Simulation summary

Within r²SCAN+rVV10, CrPSe3 (space group P21/m) is found to have a net spin moment of 0.60 Bohr magnetons per atom.
Within DFT (r2SCAN), K3TiAs2 (space group Ibam) is found to have a maximum local magnetic moment of 0.84 μB, a volume magnetization μ0M of 0.06 T and a ferromagnetic stabilization energy relative to the lowest competing magnetic order of -0.2 meV per magnetic atom.
Pd3Bi (space group Pmmn) was studied in DFT (r2SCAN), where its mass per unit volume equals 12.69 g/cm^3, its decomposition energy (negative if stable) equals -3 meV atom⁻¹, its atomisation energy per atom equals 3.88 eV atom⁻¹ and its density of states at the Fermi level equals 0.49 per eV per atom.
Cs2Rb3K4As3 (space group P-3m1) was studied in r²SCAN+rVV10, where its V/N equals 35.0 A^3/atom.
LaVI6 (space group R3) was studied in r²SCAN+rVV10, where its net spin moment equals 0.25 Bohr magnetons per atom.
Within PBEsol against the same mixture, Pd3Sb (space group Fm-3m) (compare: mixture) is found to have a PBEsol energy relative to the mixture of competing phases of 56 meV atom⁻¹.
Within DFT (r2SCAN), KNi4Be2As2 (space group P4/mmm) is found to have a ΔEf of -0.42 eV atom⁻¹.
MnGaSb2O6 (space group P1) was studied in r²SCAN+rVV10, where its shear modulus G equals 26 GPa and its elastic modulus equals 65 GPa.